DFT results

r2SCAN predicts that an O atom (bonded to 1 In, 1 Ga and 1 Zn; to 2 In, 1 Ga and 1 Zn without the defect; 3.05 Å from the defect) at interstitial H (charge -1; as a hydroxyl; nearest metals Zn at 2.3 Å, Zn at 2.5 Å, Zn at 2.6 Å, In at 2.7 Å and Ga at 3.3 Å) in InGaZnO4 (amorphous) (remark: such values missed their lab check; a learned potential made the glass; it may ionize in a larger cell; metals trap two of the electrons, and in HSE06 such forms are almost never as stable as charge +1) has a ¹⁷O NMR quadrupolar coupling parameter C_Q of 5.15 MHz and an EFG asymmetry parameter η of 0.56.